Calculated properties

AgIrCl2F4 (C2/m) was studied in HSE06 hybrid DFT, where its calculated least direct gap equals 0.42 eV.
Within r2SCAN meta-GGA, ZrPdCuZn (F-43m) is found to have a volume of 15.6 Å³ per atom.
K2BaNb2O7 (I4/mmm) was studied in r2SCAN shifted to the HSE06 gap, where its refractive index at 589 nm (across c) equals 2.10 and its refractive index at 589 nm (along c) equals 2.14.
Within r2SCAN+U, Na2Ni3F8 (C2/m) is found to have a mean Bader charge (Na) of 0.91 e, a mean Bader charge (Ni) of 1.47 e and a mean Bader charge (F) of -0.78 e.